We ran LDA (VWN) on Ga2AlAs3 (P3m1) (-2.25% biaxial strain in the (0001) plane) and found that its hole effective mass (harmonic mean over directions) is 0.120 m₀.

When LaNbO4 (P-4m2) is calculated with PBE, the hole effective mass (harmonic mean over directions) is 4.127 m₀.

We ran PBE on Zr3Ge3N8 (R3) (remark: doubtful) and found that its hole effective mass (harmonic mean over directions) is 1.181 m₀.

We ran PBE on GaAl4Sb5 (Cm) ((100) in-plane biaxial strain of +1.2%) and found that its hole effective mass (harmonic mean over directions) is 0.119 m₀, its energy difference ΔE with respect to the unstrained lattice is 2.669 meV atom⁻¹ and its average in-plane stress (tensile positive) is 1.170 GPa.